First-principles data

LaPdAs in I41md, tetragonal | r²SCAN+rVV10 | density of states within about 0.2 eV of the Fermi level 0.381 states/eV per atom
Ba3Ca in Pm-3m, cubic | HSE06 hybrid DFT | density of states within about 0.2 eV of the Fermi level 1.135 states/eV per atom | mean Fermi velocity 2.701 10⁵ m/s
SrCdO2 in P4/mmm, tetragonal, fixed SrCuO2 cell | SCAN | density of states within about 0.2 eV of the Fermi level 0.145 states/eV per atom
VIr7 in Fm-3m, cubic | r2SCAN meta-GGA | density of states within about 0.2 eV of the Fermi level 0.724 states/eV per atom
BaFeRhP2 in I-4m2, tetragonal | DFT-LDA | density of states within about 0.2 eV of the Fermi level 0.454 states/eV per atom
YNi2Si2 in I4/mmm, tetragonal, +2% biaxial strain in (110), no Poisson relaxation | HSE06 hybrid DFT | density of states within about 0.2 eV of the Fermi level 0.434 states/eV per atom | energy relative to the unstrained cell 11.73 meV/atom | mean in-plane stress, positive in tension 6.022 GPa
Fe2RuZn3 in P4/mmm, tetragonal, fixed Fe2RuAl3 cell | GGA-PBEsol | density of states within about 0.2 eV of the Fermi level 0.886 states/eV per atom | spin polarisation near the Fermi level -52.62 % | largest spin moment on one atom 2.235 μB
PbGe in Imm2, orthorhombic | DFT-LDA | density of states within about 0.2 eV of the Fermi level 0.246 states/eV per atom
Co3CuAl2 in P4mm, tetragonal | AM05 | density of states within about 0.2 eV of the Fermi level 0.743 states/eV per atom | spin polarisation near the Fermi level -31.41 % | largest spin moment on one atom 1.303 μB
HfZrSnC in P-6m2, hexagonal | DFT-LDA | density of states within about 0.2 eV of the Fermi level 0.394 states/eV per atom
LaAgZnGa2 in I-4m2, tetragonal | HSE06 hybrid DFT | density of states within about 0.2 eV of the Fermi level 0.307 states/eV per atom
Sc2AuGa3 in P3m1 | SOGGA | density of states within about 0.2 eV of the Fermi level 0.304 states/eV per atom
Ta5Ge in Cmmm, orthorhombic, fixed Ta5Sn cell | HSE06 hybrid DFT | density of states within about 0.2 eV of the Fermi level 0.449 states/eV per atom
BaCaCuGa in R3m, rhombohedral | SOGGA11 | density of states within about 0.2 eV of the Fermi level 0.770 states/eV per atom | mean Fermi velocity 2.683 10⁵ m/s
TaCr7 in I4/mmm | HSE03 | density of states within about 0.2 eV of the Fermi level 0.470 states/eV per atom
Ba2CuS3 in Immm | r²SCAN+SOC | density of states within about 0.2 eV of the Fermi level 0.113 states/eV per atom
TiNbAlN in P-6m2, hexagonal | GGA-PBEsol | density of states within about 0.2 eV of the Fermi level 0.461 states/eV per atom | shear modulus (Hill average) 117.7 GPa | Young's modulus (Hill average) 290.2 GPa | elastic constant C11 317.6 GPa | elastic constant C12 105.2 GPa | elastic constant C13 113.7 GPa
ZnMgPtSb in F-43m, cubic, fixed LiMgPtSb cell | r²SCAN+SOC | density of states within about 0.2 eV of the Fermi level 0.466 states/eV per atom | mean Fermi velocity 7.038 10⁵ m/s
TiRh2In in P4/mmm | LDA (VWN)+SOC | density of states within about 0.2 eV of the Fermi level 0.769 states/eV per atom | mean Fermi velocity 2.697 10⁵ m/s
MoAlO4 in Cmmm, orthorhombic | HSEsol | density of states within about 0.2 eV of the Fermi level 0.062 states/eV per atom
Ca2Pd2CoNiP4 in C222, orthorhombic | HISS | density of states within about 0.2 eV of the Fermi level 0.243 states/eV per atom | spin polarisation near the Fermi level -0.56 % | largest spin moment on one atom 1.881 μB
Pd3MgCu2 in P-3m1 | HSE06 hybrid DFT | density of states within about 0.2 eV of the Fermi level 0.276 states/eV per atom
Ti3MgC in Pm-3m, cubic, fixed Ti3AlC cell | GAM | density of states within about 0.2 eV of the Fermi level 0.559 states/eV per atom
rock salt CdSe, under biaxial strain of -1% in the (001) plane | r²SCAN+D3(BJ) | density of states within about 0.2 eV of the Fermi level 0.156 states/eV per atom | mean Fermi velocity 3.210 10⁵ m/s | energy relative to the unstrained cell 2.381 meV/atom | mean in-plane stress, positive in tension -1.502 GPa
MgAgBi in P4/nmm | DFT-LDA | density of states within about 0.2 eV of the Fermi level 0.212 states/eV per atom
NbAuAl in I4mm, tetragonal | r²SCAN-L | density of states within about 0.2 eV of the Fermi level 0.593 states/eV per atom | mean Fermi velocity 3.666 10⁵ m/s
TiPt4Al3 in I4/mmm, tetragonal, fixed TiRu4Al3 cell | rVV10 | density of states within about 0.2 eV of the Fermi level 0.453 states/eV per atom
Ca2Pd3Sn2 in R3m | r2SCAN meta-GGA | density of states within about 0.2 eV of the Fermi level 0.545 states/eV per atom
Ta3Fe in P4/mmm | SOGGA | density of states within about 0.2 eV of the Fermi level 0.652 states/eV per atom | mean Fermi velocity 4.958 10⁵ m/s | spin polarisation near the Fermi level 20.04 % | largest spin moment on one atom 0.816 μB
RuPdNi2 in P4/mmm, tetragonal | r2SCAN meta-GGA (remark: doubtful: a missing or small moment may come from starting with too little spin, or none) | density of states within about 0.2 eV of the Fermi level 1.636 states/eV per atom | mean Fermi velocity 2.730 10⁵ m/s
Hf4InB2P in P-6m2, hexagonal | BEEF-vdW | density of states within about 0.2 eV of the Fermi level 0.518 states/eV per atom
Ag2Fe2SeTe3 in C2 | HSE06 hybrid DFT (remark: not the ground state) | density of states within about 0.2 eV of the Fermi level 0.395 states/eV per atom | spin polarisation near the Fermi level 38.08 % | largest spin moment on one atom 3.729 μB